1. the gas-phase dissociative electron attachment e⁻ + SiF2(OSiMe3) → SiF(OSiMe3) + F⁻: CCSD(T)//ωB97X-D3(BJ) (remark: not checked against measurements) thermochemical threshold E$_{th}$(0 K) 1.23 eV
2. electron-impact ion-pair formation from the gas-phase Fe(CO)$_3$–pyridine adduct, giving Fe(CO)$_3$⁻ and the pyridine radical cation with the electron scattered, py: pyridine: B2GP-PLYP-D3(BJ)//ωB97X-D3(BJ) (remark: not checked against measurements; spin-contaminated; a ground state's spin is unsure) thermochemical threshold E$_{th}$(0 K) 8.67 eV
3. dissociative electron attachment to gas-phase WFCl$_4$ yielding Cl⁻ and WFCl$_3$: CCSD(T)//ωB97X-D3(BJ) (remark: not checked against measurements) thermochemical threshold E$_{th}$(0 K) -0.50 eV
4. gas-phase ion-pair formation e⁻ + Rh(CO)(NH3) → Rh(NH3)⁻ (as loosely held pieces) + CO⁺ + e⁻: PBE0-D3(BJ)//ωB97X-D3(BJ) (remark: not checked against measurements) thermochemical threshold E$_{th}$(0 K) 16.34 eV
5. gas-phase ion-pair formation e⁻ + BMe2(SiMe3) → BMe(SiMe3)⁺ + CH3⁻ + e⁻: B2GP-PLYP-D3(BJ)//ωB97X-D3(BJ) (remark: not checked against measurements) thermochemical threshold E$_{th}$(0 K) 10.13 eV
6. gas-phase ion-pair formation e⁻ + CuCl(C2Me2) → CuCl⁻ + MeC≡CMe⁺ + e⁻, C2Me2: 2-butyne: CCSD(T)//ωB97X-D3(BJ) (remark: not checked against measurements) thermochemical threshold E$_{th}$(0 K) 10.14 eV
7. gas-phase dissociative ionization e⁻ + CrO2(NEtMe)2 → CrO2(NEtMe) + NEtMe⁺ (rearranged) + 2 e⁻: B2GP-PLYP-D3(BJ)//ωB97X-D3(BJ) (remark: not checked against measurements; the double hybrid and the other functionals disagree; spin-contaminated) thermochemical threshold E$_{th}$(0 K) 9.61 eV
8. the gas-phase dissociative electron attachment e⁻ + PtHMe(cod) → PtMe(cod)⁻ (rearranged) + H, cod: 1,5-cyclooctadiene: PBE0-D3(BJ)//ωB97X-D3(BJ) (remark: not checked against measurements) thermochemical threshold E$_{th}$(0 K) 2.26 eV
9. gas-phase dissociative ionization e⁻ + Ni(dmae)2 → Ni(dmae)⁺ + dmae + 2 e⁻, dmae: 2-dimethylaminoethoxo: PBE0-D3(BJ)//ωB97X-D3(BJ) (remark: not checked against measurements) thermochemical threshold E$_{th}$(0 K) 10.52 eV
10. SbCl$_2$⁻ + NiPr$_2$ channel of dissociative attachment to SbCl$_2$(NiPr$_2$) in the gas phase: ωB97M-V//ωB97X-D3(BJ) (remark: not checked against measurements; a ground state's spin is unsure) thermochemical threshold E$_{th}$(0 K) 0.51 eV
11. the gas-phase ion-pair formation e⁻ + Ta(CH2SiMe3)Cl4 → Ta(CH2SiMe3)Cl3⁺ + Cl⁻ + e⁻: PBE0-D3(BJ)//ωB97X-D3(BJ) (remark: not checked against measurements) thermochemical threshold E$_{th}$(0 K) 6.75 eV
12. Mo(C$_2$H$_4$)(CO)$_2$⁻ formation from gaseous Mo(C$_2$H$_4$)(CO)$_3$ by electron-induced dipolar dissociation with loss of CO⁺: CCSD(T)//ωB97X-D3(BJ) (remark: not checked against measurements) thermochemical threshold E$_{th}$(0 K) 14.73 eV
13. the gas-phase dissociative ionization e⁻ + MgPhCl → MgCl⁺ + Ph + 2 e⁻: PBE0-D3(BJ)//ωB97X-D3(BJ) (remark: not checked against measurements) thermochemical threshold E$_{th}$(0 K) 10.73 eV
14. gas-phase dissociative ionization e⁻ + Hnacnac → CH3NHCCHC(CH3)NCH3 + CH3⁺ + 2 e⁻, parent molecule: N,N'-dimethyl-2,4-pentanediimine (enamine): CCSD(T)//ωB97X-D3(BJ) thermochemical threshold E$_{th}$(0 K) 14.08 eV
15. gas-phase ion-pair formation e⁻ + P(OH)(OiPr)2 → P(OH)(OiPr)⁺ + OiPr⁻ + e⁻: B2GP-PLYP-D3(BJ)//ωB97X-D3(BJ) (remark: not checked against measurements) thermochemical threshold E$_{th}$(0 K) 8.69 eV
16. gas-phase ion-pair formation e⁻ + MoO2Cl(NMe2) → MoO2Cl⁻ + NMe2⁺ (rearranged) + e⁻: r²SCAN-D4//ωB97X-D3(BJ) (remark: not checked against measurements; a ground state's spin is unsure) thermochemical threshold E$_{th}$(0 K) 7.29 eV
17. gas-phase dissociative electron attachment e⁻ + La(SMe)3 → La(SMe)2 + SMe⁻: CCSD(T)//ωB97X-D3(BJ) (remark: not checked against measurements) thermochemical threshold E$_{th}$(0 K) 2.03 eV
18. gas-phase dissociative electron attachment e⁻ + LaEt3 → LaEt2⁻ (rearranged) + C2H5: PBE0-D3(BJ)//ωB97X-D3(BJ) (remark: not checked against measurements) thermochemical threshold E$_{th}$(0 K) 2.10 eV
19. the gas-phase dissociative ionization e⁻ + LaEt2(NH2) → LaEt2⁺ + NH2 + 2 e⁻: B2GP-PLYP-D3(BJ)//ωB97X-D3(BJ) (remark: not checked against measurements) thermochemical threshold E$_{th}$(0 K) 8.70 eV
20. gas-phase dissociative ionization e⁻ + Mo(CO)4(py) → Mo(CO)3(py)⁺ + CO + 2 e⁻, py: pyridine: B2GP-PLYP-D3(BJ)//ωB97X-D3(BJ) (remark: not checked against measurements) thermochemical threshold E$_{th}$(0 K) 8.68 eV
21. Cl⁺ fragment ion production via e⁻ + SnCl$_3$(NSi$_2$H$_6$) → SnCl$_2$(NSi$_2$H$_6$) + Cl⁺ + 2e⁻ in the gas phase: CCSD(T)//ωB97X-D3(BJ) (remark: not checked against measurements) thermochemical threshold E$_{th}$(0 K) 16.57 eV
22. gas-phase dissociative electron attachment e⁻ + MnCp(CO)(N2) → MnCp(CO)⁻ + N2: B2GP-PLYP-D3(BJ)//ωB97X-D3(BJ) (remark: not checked against measurements; a ground state's spin is unsure; spin-contaminated) thermochemical threshold E$_{th}$(0 K) -0.04 eV
23. gas-phase dissociative ionization e⁻ + SiCl(NMe2)2 → SiCl(NMe2) + NMe2⁺ (rearranged) + 2 e⁻: ωB97M-V//ωB97X-D3(BJ) (remark: not checked against measurements) thermochemical threshold E$_{th}$(0 K) 7.55 eV
24. gas-phase dissociative electron attachment e⁻ + Mg(NH2)(OtBu) → Mg(OtBu) + NH2⁻: CCSD(T)//ωB97X-D3(BJ) (remark: not checked against measurements) thermochemical threshold E$_{th}$(0 K) 2.86 eV
25. gas-phase ion-pair formation e⁻ + Co(MeCp)H → Co(MeCp)⁺ + H⁻ + e⁻: CCSD(T)//ωB97X-D3(BJ) (remark: not checked against measurements) thermochemical threshold E$_{th}$(0 K) 8.91 eV
26. gas-phase dissociative ionization e⁻ + P(iPr)3 → P(iPr)2⁺ + iPr + 2 e⁻: PBE0-D3(BJ)//ωB97X-D3(BJ) (remark: not checked against measurements) thermochemical threshold E$_{th}$(0 K) 9.71 eV
27. gas-phase ion-pair formation e⁻ + Sn(OH)(iPr-amd) → Sn(iPr-amd)⁺ + OH⁻ + e⁻, iPr-amd: N,N'-diisopropylacetamidinato: PBE0-D3(BJ)//ωB97X-D3(BJ) (remark: not checked against measurements) thermochemical threshold E$_{th}$(0 K) 7.72 eV
28. gas-phase dissociative electron attachment e⁻ + CoCp(PMe3) → Co(PMe3)⁻ (as loosely held pieces) + Cp: ωB97M-V//ωB97X-D3(BJ) (remark: not checked against measurements) thermochemical threshold E$_{th}$(0 K) 3.69 eV
29. gas-phase dissociative ionization e⁻ + Sc(OH)(OEt)2 → Sc(OEt)2⁺ + OH + 2 e⁻: r²SCAN-D4//ωB97X-D3(BJ) (remark: not checked against measurements) thermochemical threshold E$_{th}$(0 K) 10.77 eV
30. the gas-phase dissociative electron attachment e⁻ + TaCl4(SMe) → TaCl4 + SMe⁻: CCSD(T)//ωB97X-D3(BJ) (remark: not checked against measurements) thermochemical threshold E$_{th}$(0 K) 0.99 eV
31. gas-phase ion-pair formation e⁻ + P(NEtMe)2(OH) → P(NEtMe)2⁺ + OH⁻ + e⁻: PBE0-D3(BJ)//ωB97X-D3(BJ) (remark: not checked against measurements) thermochemical threshold E$_{th}$(0 K) 7.81 eV
32. the gas-phase ion-pair formation e⁻ + TiCl3(dmae) → TiCl2(dmae)⁺ + Cl⁻ + e⁻, dmae: 2-dimethylaminoethoxo: r²SCAN-D4//ωB97X-D3(BJ) (remark: not checked against measurements) thermochemical threshold E$_{th}$(0 K) 6.66 eV